Computed values

Ca-doped CuAlO2 (10^18.5 cm⁻³) grown at 1100 °C with an anion share of 1 and a Cu share of 1 by VASP (PBEsol) (remark: in holes, at the solubility limit) => doping limit in cm⁻³ (log10) 20.82
Nb-doped (10^19.6 cm⁻³) WS2 alloyed with 50% WSe2 and grown at 900 °C with an anion share of 0.7 by HSE06 defect energies with mass action (remark: in holes, at the solubility limit) => doping limit in cm⁻³ (log10) 20.67
GaAs, doped with 10^19.12 cm⁻³ Be, grown at 900 °C with anion share 0.38 by VASP (PBEsol with hybrid band edges) (remark: in holes, at the solubility limit) => doping limit in cm⁻³ (log10) 19.97
ZnTe containing 10^17.9 As atoms/cm³, grown at 1000 °C and anion richness 0.28 (0 = anion-poor, 1 = anion-rich) by VASP (PBEsol) (remark: in holes, at the solubility limit) => doping limit in cm⁻³ (log10) 20.44
Ge, doped with 10^19.35 cm⁻³ Ga, grown at 800 °C by VASP (PBEsol with hybrid band edges) (remark: in holes, at the solubility limit) => doping limit in cm⁻³ (log10) 20.58
Si:Ga ([Ga] = 10^20.3 cm⁻³) grown at 550 °C by VASP (PBEsol with hybrid band edges) (remark: in holes, at the solubility limit) => doping limit in cm⁻³ (log10) 18.18
zinc-doped GaAs with a dopant concentration of 10^19.25 cm⁻³, annealed at 475 °C after growth at 875 °C, an anion share of 0.3 and a hydrogen partial pressure of 10^−1 bar by VASP (PBEsol) (remark: in holes, at the solubility limit) => doping limit in cm⁻³ (log10) 20.52
WS2 containing 10^20.38 Nb atoms/cm³, grown at 1100 °C and anion richness 0.75 (0 = anion-poor, 1 = anion-rich) by our DFT code (r2SCAN) (remark: in holes, at the solubility limit) => doping limit in cm⁻³ (log10) 20.84
SnS, doped with 10^17 cm⁻³ Na, grown at 300 °C with anion share 1 by VASP (PBEsol with hybrid band edges) (remark: in holes, at the solubility limit) => doping limit in cm⁻³ (log10) 19.70
sodium-doped SnSe with a dopant concentration of 10^18.5 cm⁻³, annealed at 250 °C after growth at 300 °C, an anion share of 1 and a hydrogen partial pressure of 10^−2 bar by our DFT code (r2SCAN) (remark: in holes, at the solubility limit) => doping limit in cm⁻³ (log10) 19.93
solid solution of 50 mol% InP in GaP, Mg-doped at a level of 10^19.24 cm⁻³, grown under hydrogen (10^−2 bar, 1000 °C, anion share 0.8) and thermally annealed at 500 °C by our DFT code (r2SCAN) (remark: in holes, at the solubility limit) => doping limit in cm⁻³ (log10) 19.37
4H-SiC, doped with 10^17 cm⁻³ Al, grown at 1700 °C with anion share 1 and 10^−1 bar of hydrogen, annealed at 1200 °C by VASP (PBEsol with hybrid band edges) (remark: hydrogen from H2 or its compound with the anion, whichever gives it the lower chemical potential; in holes, at the solubility limit) => doping limit in cm⁻³ (log10) 17.19
Ge:Ga,Sn grown at 820 °C with [Ga] = 10^19.84 cm⁻³ and [Sn] = 10^20.7 cm⁻³ by VASP (PBEsol with hybrid band edges) (remark: in holes, at the solubility limit) => doping limit in cm⁻³ (log10) 20.61
aluminum-doped 4H-SiC with a doping concentration of 10^18.4 cm⁻³, grown at 1500 °C and anion share 1 by VASP (PBEsol with hybrid band edges) (remark: in holes, at the solubility limit) => doping limit in cm⁻³ (log10) 16.83
Si with 10% Ge, doped with 10^19.55 cm⁻³ Be, grown at 850 °C by VASP (PBEsol) (remark: in holes, at the solubility limit) => doping limit in cm⁻³ (log10) 16.76
BAs containing 10^19.6 Be atoms/cm³, grown at 900 °C and anion richness 0.5 (0 = anion-poor, 1 = anion-rich) by our DFT code (r2SCAN) (remark: in holes, at the solubility limit) => doping limit in cm⁻³ (log10) 19.52